Calculated properties

When Ru on the Ga site in zinc-blende gallium monoarsenide (1×10²⁰ cm⁻³ of defects in the +1 charge state, neglecting phonon-carrier scattering) is calculated with PBEsol (partly with r2SCAN force constants) + T-matrix and Boltzmann transport (remark: the same calculation in r2SCAN missed its lab check on dopants that give free carriers; the defect's scattering is probably a little low; from a small supercell, whose images affect the defect strongly), the lattice thermal conductivity κL at 300 K including only the force-constant perturbation of the defect is 29.7 W m⁻¹ K⁻¹.

We ran HSE06 (partly with r2SCAN force constants) + T-matrix and Boltzmann transport on P on the O site in wurtzite zinc monoxide [P63mc, no. 186] (charge q = 0, spin moment 1 μB, n_def = 1×10²⁰ cm⁻³, orientationally averaged) (remark: the same calculation in r2SCAN missed its lab check; leaves out scattering by the defect's spin or reorientation; the change in the bonds probably reaches beyond the atoms calculated) and found that its lattice contribution to thermal conductivity at 300 K including boundary scattering with Lb = 20 nm is 8.64 W m⁻¹ K⁻¹, its lattice contribution to thermal conductivity at 300 K including boundary scattering with Lb = 100 nm is 14.5 W m⁻¹ K⁻¹ and its lattice contribution to thermal conductivity at 300 K including boundary scattering with Lb = 1000 nm is 21.2 W m⁻¹ K⁻¹.

We ran HSE06 (partly with r2SCAN force constants) + T-matrix and Boltzmann transport on Ta on Al's site in alpha-Al2O3 [R-3c] (charge +2, no free-carrier scattering, 1e20 defects/cm³, averaged over directions) (remark: the same calculation in r2SCAN missed its lab check on dopants that give free carriers; may not be converged in the phonon mesh) and found that its LTC at 300 K with the defect modelled solely by its mass difference ΔM is 26.7 W m⁻¹ K⁻¹.

When Ta on B's site in zinc-blende BP [F-43m] (neutral, 2 unpaired electrons) is calculated with HSE06 (partly with r2SCAN force constants) + T-matrix and Boltzmann transport (remark: the same calculation in r2SCAN missed its lab check; leaves out scattering by the defect's spin or reorientation; rough, as it's largely extrapolated to long waves; from a small supercell, whose images affect the defect strongly), the kL (300 K, defect conc. 1e21 cm⁻³) is 26.3 W m⁻¹ K⁻¹.

When Cl on C's site in 4H-SiC [P63mc] (4H polytype, hexagonal (h) C site, charge +3, no free-carrier scattering, 1e20 defects/cm³, averaged over directions) is calculated with r2SCAN + T-matrix and Boltzmann transport (remark: this method missed its lab check on dopants that give free carriers; the defect's scattering is probably a little low), the lattice thermal conductivity κL at 300 K including only the force-constant perturbation of the defect is 263 W m⁻¹ K⁻¹.

When interstitial Si in zinc-blende AlP [F-43m] (charge +2, no free-carrier scattering, 1e20 defects/cm³) is calculated with r2SCAN + T-matrix and Boltzmann transport (remark: this method missed its lab check on dopants that give free carriers; the defect's scattering is probably a little low; rough, as an atom is too loosely held to be harmonic), the lattice contribution to thermal conductivity at 300 K including boundary scattering with Lb = 20 nm is 10.3 W m⁻¹ K⁻¹, the lattice contribution to thermal conductivity at 300 K including boundary scattering with Lb = 100 nm is 19.6 W m⁻¹ K⁻¹ and the lattice contribution to thermal conductivity at 300 K including boundary scattering with Lb = 1000 nm is 29.2 W m⁻¹ K⁻¹.

We ran HSE06 (partly with r2SCAN force constants) + T-matrix and Boltzmann transport on H on the As site in cubic indium monoarsenide [F-43m, no. 216] (1E20 defects/cm3 of charge +2, H shifted off its lattice site (interstitial-like, adjacent vacancy), phonon scattering by carriers not included) (remark: the same calculation in r2SCAN missed its lab check on dopants that give free carriers; the defect's scattering is probably a little low) and found that its lattice contribution to thermal conductivity at 300 K including boundary scattering with Lb = 20 nm is 2.30 W m⁻¹ K⁻¹, its lattice contribution to thermal conductivity at 300 K including boundary scattering with Lb = 100 nm is 3.74 W m⁻¹ K⁻¹ and its lattice contribution to thermal conductivity at 300 K including boundary scattering with Lb = 1000 nm is 5.81 W m⁻¹ K⁻¹.

When Si on In's site in zinc-blende InP [F-43m] (charge +1, no free-carrier scattering, 1e20 defects/cm³) is calculated with HSE06 (partly with r2SCAN force constants) + T-matrix and Boltzmann transport (remark: the same calculation in r2SCAN missed its lab check on dopants that give free carriers), the LTC at 300 K with the defect modelled solely by its mass difference ΔM is 39.4 W m⁻¹ K⁻¹.

We ran HSE06 (partly with r2SCAN force constants) + T-matrix and Boltzmann transport on Cl in an interstitial position in wurtzite aluminium nitride [P63mc, no. 186] (1×10²⁰ cm⁻³ of defects in the +1 charge state, neglecting phonon-carrier scattering) (remark: the same calculation in r2SCAN missed its lab check on dopants that give free carriers; the defect's scattering is probably a little low) and found that its κL (⊥ c, 300 K) is 133 W m⁻¹ K⁻¹ and its c-axis lattice thermal conductivity κL at 300 K is 124 W m⁻¹ K⁻¹.

When P on the O site in α-gallium sesquioxide [R-3c, no. 167] (charge state -1, free-carrier scattering neglected, defect concentration 1 × 10²⁰ cm⁻³, directionally averaged) is calculated with PBEsol (partly with r2SCAN force constants) + T-matrix and Boltzmann transport (remark: the same calculation in r2SCAN missed its lab check on dopants that give free carriers; the defect's scattering is probably a little low), the lattice thermal conductivity κL at 300 K including only the force-constant perturbation of the defect is 12.1 W m⁻¹ K⁻¹.

When Ni on the B site in c-boron monoarsenide (-1 charge state with 2 unpaired e⁻, excluding scattering by free carriers) is calculated with HSE06 (partly with r2SCAN force constants) + T-matrix and Boltzmann transport (remark: the same calculation in r2SCAN missed its lab check on dopants that give free carriers; leaves out scattering by the defect's spin or reorientation; from a small supercell, whose images affect the defect strongly; rough, as an atom is too loosely held to be harmonic), the lattice thermal conductivity (LTC) with 1 × 10^17 defects/cm^3 at T = 300 K is 1570 W m⁻¹ K⁻¹, the κL at 300 K with 1 × 10¹⁸ defects/cm³ is 1240 W m⁻¹ K⁻¹, the lattice thermal conductivity at 300 K for a defect concentration of 1 × 10¹⁹ cm⁻³ is 459 W m⁻¹ K⁻¹ and the phonon thermal conductivity at 300 K and a defect density of 1 × 10²⁰ cm⁻³ is 77.6 W m⁻¹ K⁻¹.

We ran PBEsol (partly with r2SCAN force constants) + T-matrix and Boltzmann transport on Mg on a lattice site in diamond (carbon) (defect charge -2, carrier-phonon scattering not included) (remark: the same calculation in r2SCAN missed its lab check on dopants that give free carriers; from a small supercell, whose images affect the defect strongly) and found that its lattice thermal conductivity (LTC) with 1 × 10^17 defects/cm^3 at T = 300 K is 2300 W m⁻¹ K⁻¹, its κL at 300 K with 1 × 10¹⁸ defects/cm³ is 2160 W m⁻¹ K⁻¹, its lattice thermal conductivity at 300 K for a defect concentration of 1 × 10¹⁹ cm⁻³ is 1540 W m⁻¹ K⁻¹, its phonon thermal conductivity at 300 K and a defect density of 1 × 10²⁰ cm⁻³ is 661 W m⁻¹ K⁻¹ and its kL (300 K, defect conc. 1e21 cm⁻³) is 236 W m⁻¹ K⁻¹.

When P on the Mg site in magnesium monoxide [Fm-3m, no. 225] (1×10²⁰ cm⁻³ of defects in the +1 charge state, neglecting phonon-carrier scattering) is calculated with HSE06 (partly with r2SCAN force constants) + T-matrix and Boltzmann transport (remark: the same calculation in r2SCAN missed its lab check on dopants that give free carriers; the defect's scattering is probably a little low), the lattice thermal conductivity κL at 300 K including only the force-constant perturbation of the defect is 40.8 W m⁻¹ K⁻¹.

When N on O's site in rutile SnO2 [P42/mnm] (neutral, 1 unpaired electron, 1e20 defects/cm³) is calculated with HSE06 (partly with r2SCAN force constants) + T-matrix and Boltzmann transport (remark: the same calculation in r2SCAN missed its lab check; leaves out scattering by the defect's spin or reorientation), the κL (⊥ c, 300 K) is 39.8 W m⁻¹ K⁻¹ and the c-axis lattice thermal conductivity κL at 300 K is 59.4 W m⁻¹ K⁻¹.

When a vacancy on N's site in boron nitride [F-43m, no. 216] (1×10²⁰ cm⁻³ of defects in the +3 charge state, neglecting phonon-carrier scattering) is calculated with r2SCAN + T-matrix and Boltzmann transport (remark: this method missed its lab check on dopants that give free carriers; the defect's scattering is probably a little low; a lower structure may have been missed; this charge state may not be the stable one), the lattice contribution to thermal conductivity at 300 K including boundary scattering with Lb = 20 nm is 48.6 W m⁻¹ K⁻¹, the lattice contribution to thermal conductivity at 300 K including boundary scattering with Lb = 100 nm is 107 W m⁻¹ K⁻¹ and the lattice contribution to thermal conductivity at 300 K including boundary scattering with Lb = 1000 nm is 197 W m⁻¹ K⁻¹.

We ran HSE06 (partly with r2SCAN force constants) + T-matrix and Boltzmann transport on a vacancy on O's site in ZnInGaO4 [R3m] (ordered model, (1 Ga + 3 Zn)-coordinated O site, charge +2, no free-carrier scattering, 1e20 defects/cm³) (remark: the same calculation in r2SCAN missed its lab check on dopants that give free carriers; the defect's scattering is probably a little low; the real, disordered material conducts heat much less well; a lower structure may have been missed; this charge state may not be the stable one) and found that its κL (⊥ c, 300 K) is 20.3 W m⁻¹ K⁻¹ and its c-axis lattice thermal conductivity κL at 300 K is 14.9 W m⁻¹ K⁻¹.

We ran r2SCAN + T-matrix and Boltzmann transport on W in an interstitial position in zinc-blende GeSi [F-43m, no. 216] (ordered structure, neutral charge state) (remark: this method missed its lab check; the real, disordered material conducts heat much less well) and found that its lattice thermal conductivity (LTC) with 1 × 10^17 defects/cm^3 at T = 300 K is 127 W m⁻¹ K⁻¹, its κL at 300 K with 1 × 10¹⁸ defects/cm³ is 120 W m⁻¹ K⁻¹, its lattice thermal conductivity at 300 K for a defect concentration of 1 × 10¹⁹ cm⁻³ is 82.6 W m⁻¹ K⁻¹, its phonon thermal conductivity at 300 K and a defect density of 1 × 10²⁰ cm⁻³ is 32.6 W m⁻¹ K⁻¹ and its kL (300 K, defect conc. 1e21 cm⁻³) is 10.7 W m⁻¹ K⁻¹.

When Ni on the In site in cubic diindium trioxide (In(S6) site, q = +1, without phonon-carrier scattering, n_def = 1e20 cm⁻³) is calculated with PBEsol (partly with r2SCAN force constants) + T-matrix and Boltzmann transport (remark: the same calculation in r2SCAN missed its lab check on dopants that give free carriers; the change in the bonds probably reaches beyond the atoms calculated), the LTC at 300 K with the defect modelled solely by its mass difference ΔM is 12.5 W m⁻¹ K⁻¹.

When P on the N site in wurtzite indium mononitride [P63mc, no. 186] (neutral defects, 1 × 10²⁰ cm⁻³, directionally averaged) is calculated with HSE06 (partly with r2SCAN force constants) + T-matrix and Boltzmann transport (remark: the same calculation in r2SCAN missed its lab check), the LTC at 300 K with the defect modelled solely by its mass difference ΔM is 129 W m⁻¹ K⁻¹ and the lattice thermal conductivity κL at 300 K including only the force-constant perturbation of the defect is 79.7 W m⁻¹ K⁻¹.

We ran PBEsol (partly with r2SCAN force constants) + T-matrix and Boltzmann transport on Au on Si's site in beta-Si3N4 [P63/m] (charge -3, Au relaxed off the site, no free-carrier scattering, 1e20 defects/cm³) (remark: the same calculation in r2SCAN missed its lab check on dopants that give free carriers; the defect's scattering is probably a little low; this method makes the pure crystal's conductivity far too high) and found that its κL (⊥ c, 300 K) is 27.1 W m⁻¹ K⁻¹ and its c-axis lattice thermal conductivity κL at 300 K is 49.6 W m⁻¹ K⁻¹.

We ran HSE06 (partly with r2SCAN force constants) + T-matrix and Boltzmann transport on B on the Al site in aluminium antimonide [F-43m, no. 216] (neutral charge state, defect density 1×10²⁰ cm⁻³) (remark: the same calculation in r2SCAN missed its lab check) and found that its LTC at 300 K with the defect modelled solely by its mass difference ΔM is 64.2 W m⁻¹ K⁻¹ and its lattice thermal conductivity κL at 300 K including only the force-constant perturbation of the defect is 37.7 W m⁻¹ K⁻¹.

When interstitial Au in diamond cubic Si [Fd-3m] (charge +1, no free-carrier scattering, 1e20 defects/cm³) is calculated with PBEsol (partly with r2SCAN force constants) + T-matrix and Boltzmann transport (remark: the same calculation in r2SCAN missed its lab check on dopants that give free carriers; from a small supercell, whose images affect the defect strongly; rough, as an atom is too loosely held to be harmonic), the lattice thermal conductivity at 300 K with defect scattering from force-constant changes only (defect mass neglected) is 77.7 W m⁻¹ K⁻¹.